First-principles data

Al(CH3CH(CH2)CH3)2I* → Al(CH3CH(CH2)CH3)2* + I* step on η2-CuAl(001), Al/Cu-terminated, Miller indices for b < c < a by r2SCAN+rVV10//rev-vdW-DF2 (remark: this method puts whole depositions too far uphill) => reaction energy relative to isolated adsorbed species, without coadsorbate interactions 0.11 eV
hydrogenated amorphous silicon, with 10% H (modelled as H12Si108), reaction Si-H + NH3 → Si-NH2 + H2 of one molecule with one Si-H bond, lowest found in a search over such bonds by rev-vdW-DF2 on r2SCAN+rVV10 geometries (remark: the same calculation in r2SCAN+rVV10 missed its lab check on reaction energies; a learned potential made the glass; some cells of the glass have a lower form) => ΔE_rxn (vs. free molecule + empty glass, by-product removed to the gas phase, negative = favourable) -0.49 eV
amorphous CaMgSi2O6, reaction Ca-O + HF → Ca-F + H-O of one molecule with one Ca-O bond, at one 2.29 Å bond picked for a low transition state, with the attacked Ca bonded to 7 O, and the leaving O to 1 Si, 1 Mg and 1 Ca at angles of 93° and 143° to the bond by r2SCAN+rVV10 (remark: this method missed its lab check on reaction energies; a learned potential made the glass; other bonds change too; the search is unsure in glasses with a metal; the molecule falls apart with no barrier; includes a lasting rearrangement of the glass) => product-state energy with the free molecule plus empty glass as the zero of energy (negative = more stable) -1.71 eV
NH3* → NH2* + H* on Mo(321) precovered with 1.2 C6H6/nm², 1.67 nm² cell by optB88-vdW//rev-vdW-DF2 (remark: not checked against measurements) => reaction energy relative to isolated adsorbed species, without coadsorbate interactions -1.42 eV